Calculated properties

crystal  method  ΔE$_{mix}$ vs. Fm$\bar{3}$m Pd and Fm$\bar{3}$m Au [meV atom⁻¹]
L10 PdAu  WC  -64.25